First-principles data

Task: estimate the r²SCAN with HSE06 band edges result for Sc substituting for In (ScIn) in c-In2O3 (24d site, 6-fold O coordination, mean distance 2.19 Å) (remark: a further charge may be stable).
Answer: only stable charge state 0.00 e

Q: What does ωB97M-V without VV10//ωB97X-D3(BJ) give for gaseous MoHCl2 (name: dichlorohydridomolybdenum)?
A: The permanent electric dipole moment is 1.53 D.

Task: estimate the ωB97M-V//ωB97X-D3(BJ) result for the unimolecular decomposition of WSCl(g) to WS(g) and Cl(g) (remark: not checked against measurements; a ground state's spin is unsure).
Answer: dissociation energy at 0 K 4.64 eV

Q: What does HSE06 hybrid DFT give for interstitial F (F_{i}) in BN (space group F-43m, no. 216) (atoms exchanged with reservoirs of the pure elements) (remark: a lower state may be missing; not checked against measurements)?
A: The formation energy (E_F = E_g/2) is 8.77 eV, the equilibrium charge state for a mid-gap Fermi level is 0.00 e, the E_form at the VBM (q = +1) is 5.95 eV, the E_form at the VBM (q = 0) is 8.77 eV and the E_form at the VBM (q = -1) is 12.52 eV.

Q: What does RPBE on PBEsol geometries give for Ga solute substituting for Mo at the screw dislocation with Burgers vector 1/2⟨111⟩ in Mo (space group Im-3m, no. 229) (Burgers vector b = 1/2⟨111⟩, ξ = ⟨111⟩, linear defect density of 1 per 8.1 Å) (remark: the same calculation in r2SCAN missed its lab check in other metals)?
A: The binding energy to the dislocation (positive = attractive) is 0.54 eV.

Q: What does r²SCAN ΔSCF give for the complex formed by C substituting for O and Si substituting for Hf (CO–SiHf) in monoclinic HfO2 (space group P21/c, no. 14) (charge -2, on the O site with 4 Hf at 2.14 to 2.25 Å, atom: Si with 3 O at 1.67 to 1.80 Å and 1 C at 1.84 Å, part of the defect) (remark: such values missed their lab check; the frozen core may make Si's shifts 10 to 20% too large)?
A: The Si 2p core-level binding energy shift relative to substitutional Si on the Hf site in charge state 0 is -1.74 eV, the initial-state Si 2p binding-energy shift with respect to the Si_Hf defect with charge 0 is -1.33 eV and the final-state component of the Si 2p CLS (vs. Si_Hf with q = 0) is -0.41 eV.

Task: estimate the r²SCAN+rVV10 result for a substrate-free brookite-type TiO2 film ((100) orientation, 6 cation layers) (3 adsorbed HF per face per 28 Å² surface unit cell, indices based on a 9.2 × 5.4 × 5.1 Å unit cell) (remark: not checked against measurements; these methods wrongly put other TiO2 phases below rutile).
Answer: total energy minus the energies of bulk rutile (P42/mnm) and isolated HF at 0 K -337.2 meV per cation and total energy of the uncleaved crystal relative to that of bulk rutile (space group P42/mnm) -15.8 meV per cation

Q: What does r²SCAN+rVV10//rev-vdW-DF2 give for Ru(C6H6)_ads → Ru_ads + C6H6_ads on ruthenium (10-15) (remark: this method puts whole depositions too far uphill)?
A: The reaction energy relative to isolated adsorbed species, without coadsorbate interactions is 0.20 eV.

Task: estimate the one-shot HSE06 on r²SCAN+rVV10 orbitals and geometries result for the 6-cation-layer free-standing (10-10) slab of hexagonal wurtzite GaN (P63mc) (2×1 surface unit cell, area 33 Å², H2O adsorbed on both sides, 5 on each) (remark: not checked against measurements).
Answer: formation energy from bulk wurtzite (P63mc) and free H2O molecules at 0 K -216.2 meV per cation

Task: estimate the ωB97X-D3(BJ) result for gaseous V(OH)2⁻ (triplet, anion of: dihydroxovanadium) (remark: a ground state's spin is unsure).
Answer: Hirshfeld charge q(V) -0.38 e, Hirshfeld charge per hydroxo ligand -0.31 e, Hirshfeld ρ_s(V) 2.06 and Hirshfeld spin per OH ligand -0.03

Task: estimate the r²SCAN+rVV10 result for the reaction HfCp(NMe2)3 → Hf(C5H5)(NMe2)2* + NMe2* (HfCp(NMe2)3 = (cyclopentadienyl)tris(dimethylamido)hafnium) on amorphous WO3 with an OH density of 4.1 nm⁻², as a model of native W oxide (1.46 nm² surface unit cell) (remark: not checked against measurements; one patch of a glass that a learned potential made).
Answer: E(adsorbed products) − E(separated reactants) -1.78 eV

Q: What does PBE0-D3(BJ)/SMD//B3LYP-D4 with no outer waters give for the aqueous conversion of [Cu(C6H12NO4)(H2O)] (roughly tetrahedral, singlet, ligand bound by 1 alcohol OH, 1 amine N and 1 carboxyl O, protonated at alcohol O and coordinated alcohol O) to [Cu(C6H12NO4)(H2O)2] (tetrahedral, singlet, ligand bound by 1 amine N and 1 carboxyl O, protonated at alcohol O ×2) (balanced by liquid water; ligand, in any protonation state: bicinate) (remark: not checked against measurements)?
A: The standard-state Gibbs free energy change (25 °C) is 25.1 kJ/mol.

Task: estimate the a collision-limit estimate on PBE0-D3(BJ) result for the gas-phase reaction [Zn(OH)2]2 → 2 Zn(OH)2 (remark: not checked against measurements).
Answer: upper limit of log10 k∞ (k∞ in s⁻¹) at 200 °C 2.2, upper limit of log10 k∞ (k∞ in s⁻¹) at 300 °C 5.0 and upper limit of log10 k∞ (k∞ in s⁻¹) at 400 °C 6.9

Task: estimate the scalar-relativistic r²SCAN result for an isolated system of one neutral zinc atom and one neutral ruthenium atom (lowest-energy spin-unrestricted solution found).
Answer: ⟨S²⟩ value at R = 0.3 Å 0.00, ⟨S²⟩ value at R = 0.35 Å 0.00, ⟨S²⟩ value at R = 0.4 Å 2.01, ⟨S²⟩ value at R = 0.45 Å 0.00, ⟨S²⟩ value at R = 0.5 Å 0.00 and ⟨S²⟩ value at R = 0.6 Å 0.00

Q: What does binary-encounter-Bethe (BEB) theory on Hartree-Fock orbitals with an ωB97M-V threshold give for gaseous ZnCl(O2CH) (name: chloro(formato)zinc) (remark: not checked against measurements)?
A: The total electron impact ionisation cross-section at 100 eV is 9.72 Å², the total electron impact ionisation cross-section at 200 eV is 8.36 Å², the total electron impact ionisation cross-section at 500 eV is 5.38 Å² and the total electron impact ionisation cross-section at 1000 eV is 3.42 Å².

Task: estimate the r2SCAN meta-GGA result for Pca2_1 HfO2:(Y,Ti) with 6.25% Y and 3.12% Ti on the cation sublattice and 1.56% charge-compensating V_O on the O sublattice (zero stress, one Hf29Y2TiO63 special quasirandom structure (SQS)).
Answer: mean static dielectric constant at fixed strain 22.9, static dielectric constant for E ∥ a (long axis), clamped cell 19.6, low-frequency dielectric constant along [010], clamped cell 23.9 and static relative permittivity ε_r along the polar c-axis at constant strain 25.2